Simulation summary

SnSb2Te4 (R-3m), uniaxial strain ε = -1.5% along [1-100] by HSE => theoretical lowest direct bandgap 0.496 eV
Ba7Y3S2 (Cmmm) by GGA-PBEsol => bulk modulus 20 GPa
In2Hf2O7 (C2/m), on the lattice of Ga2Hf2O7 by HSE => theoretical band gap 3.2 eV
SrAg2Te2 (P-3m1) by GGA-PBEsol => mean atomic volume 28 Å^3/atom
Ti2Mo2CN (Imm2), (100) in-plane biaxial strain of -4.5% by optB88-vdW => electronic DOS in a window of about ±0.2 eV centered on the Fermi energy 0.739 states/eV per atom, strain energy Es 49.66 meV per atom, average in-plane stress (tensile positive) -16.81 GPa
C6H8Al2O4 (P-1), uniaxial strain ε = +2% along [001] by rVV10 => average electron effective mass 0.81 m₀
In2GaAl2Sb5 (I-4m2) by mBEEF => mean atomic volume 32 Å^3/atom
BaSrZrMnO6 (F-43m), 120° spin spiral by HISS => largest atomic spin magnetic moment 2.625 Bohr magnetons, relative total energy (ferromagnetic start = 0) -7.565 meV per Mn atom
ScSbSeTe2 (R-3m) by mBEEF => theoretical band gap 0.0 eV
Tl2LiMnH6 (P-3m1) by PET-OMat-S (machine-learned potential) (remark: doubtful: it relaxed to a cell whose proportions differ from the given one's by over 8%; without LO-TO splitting) => top zone-centre optical mode 1682 cm⁻¹
CaCoPtSi2 (I-4m2) by r²SCAN => vt (polycrystal) 3.103 km/s, Debye temperature ΘD from the average sound velocity 405.3 K
Cs5AuO2Te (P4/mmm) by GGA-PBEsol => threshold energy for strong absorption (10 per micrometer) 2.562 eV, optical reflectance for 589 nm light 16.44 %, n(589 nm) 2.362, imaginary part of the refractive index at 589 nm 0.060, n(193 nm) 1.527, imaginary part of the refractive index at 193 nm 1.073
GdAuAl4Ge2 (R-3m) by HSE => theoretical band gap 0.0 eV
Pt2SbN3 (P21) by PET-MAD-S 1.6 (machine-learned potential) (remark: doubtful: it relaxed to a cell whose proportions differ from the given one's by over 8%) => bulk modulus 93 GPa
C4H5NO4S (P-1), (100) in-plane biaxial strain of +1% by r2SCAN+rVV10 => theoretical lowest direct bandgap 4.005 eV
potassium tantalate (R-3) by r²SCAN => modulus of rigidity (Hill average) 37.01 GPa, Hill-averaged Young's modulus 96.86 GPa, E − E(Pm-3m) 53.54 meV per atom, Poisson's ratio (Hill) 0.309, longitudinal wave speed cL in a polycrystal 4.792 km/s [experiment: KTaO3 (Pm-3m): shear modulus = 124 GPa, Young's modulus = 316 GPa, Poisson's ratio = 0.27]
Zr5Co2SiGe3 (P3m1) by PBEsol+SOC => electronic DOS in a window of about ±0.4 eV centered on the Fermi energy 0.718 states/eV per atom, largest atomic spin magnetic moment 0.822 Bohr magnetons, maximum absolute local orbital moment 0.045 Bohr magnetons
Co3In2B2 (Cmmm) by HSE => electronic DOS in a window of about ±0.2 eV centered on the Fermi energy 0.121 states/eV per atom, spin polarization ratio near the Fermi energy 17.18 %, largest atomic spin magnetic moment 1.414 Bohr magnetons
Ca2ScAgS4 (P2/m) by WC => directionally averaged hole effective mass (harmonic mean) 0.522 m₀
Ba3La3YO9 (R3) by GGA-PBEsol => E_form -3.2 eV atom⁻¹
MgPb2Sn2Te5 (R3m) by HSE => theoretical lowest direct bandgap 0.701 eV
BaZn2Si (Pmmn) by r²SCAN => E_form -0.2 eV atom⁻¹
Ba2CoPO6 (Fm-3m), AFM, alternating (001) planes by HSE => theoretical band gap 2.1 eV
cubic ZrCuF6 (Fm-3m) by PBEsol+SOC => largest atomic spin magnetic moment 0.772 Bohr magnetons, maximum absolute local orbital moment 0.120 Bohr magnetons
ScHfNO2 (I2_12_12_1), (001) in-plane biaxial strain of -1% by mBJ => average electron effective mass 0.81 m₀
Ga4TiO8 (C2/m), at 2 GPa by r²SCAN => directionally averaged hole effective mass (harmonic mean) 3.150 m₀
MoW3Se7Te (P3m1) by PBEsol+DMFT => maximum dynamically screened moment of a d shell in the paramagnetic state 0.000 Bohr magnetons, highest instantaneous on-site magnetic moment of the d electrons 1.764 Bohr magnetons
Ba2CuO2Cl2 (I4/mmm), on the lattice of Sr2CuO2Cl2 by GGA-PBEsol => theoretical band gap 0.0 eV
Co5Cu2Al7 (P4/mmm) by MACE-MPA-0 (machine-learned potential) => elastic modulus C44 115.5 GPa, Poisson's ratio (Hill) 0.284, longitudinal wave speed cL in a polycrystal 6.848 km/s, vt (polycrystal) 3.759 km/s, Debye temperature ΘD from the average sound velocity 545.5 K
ZnSn3O4 (I4mm) by DD-RSH-CAM => theoretical band gap 2.0 eV
L21 TiFe2Si, same cell size and shape as TiFe2Ge by r²SCAN => largest atomic spin magnetic moment 0.000 Bohr magnetons, Poisson's ratio (Hill) 0.206, longitudinal wave speed cL in a polycrystal 7.800 km/s, vt (polycrystal) 4.744 km/s, Debye temperature ΘD from the average sound velocity 685.1 K
NiCo3 (P4/nmm) by EAM (force field) => bulk modulus 178 GPa